Calculated properties

Au(100) slab, initially bare, with Cl surface coverage of 8.9 atoms per square nanometre (1.34 nm² surface cell) was studied in RPBE//r2SCAN+rVV10 (remark: a rebuilt layer, which a real surface needn't reach; r2SCAN+rVV10 missed its lab check on level shifts), where its work function equals 6.54 eV and its change in work function from the unmodified surface equals 1.69 eV.